Simulation summary

CuBr-IV (+1.5% (001) biaxial strain) was studied in PBE+D3(BJ) (remark: doubtful: the cell may not be fully relaxed), where its E_strained − E_unstrained equals 0.489 meV per atom and its mean in-plane normal stress in the tension-positive convention equals 0.906 GPa.
Within GGA-PBE, MgSiN2 (R3m) (-3% (0001) biaxial strain) is found to have a relative change in the (0001) interplanar spacing of 0.988 %.
Within GGA-PBEsol, MgGeN2 (P3m1) is found to have a C33 of 279.4 GPa, a C44 of 54.96 GPa, a Hill-averaged Poisson ratio of 0.280, a polycrystalline longitudinal sound velocity of 7.358 km/s, a polycrystalline shear wave velocity of 4.069 km/s and an elastic Debye temperature θD of 590.0 K.
Si3Sb4 (P6_3/m) was studied in RPBE (remark: doubtful: it includes the strain energy of another functional's geometry), where its E_f equals 0.4 eV atom⁻¹.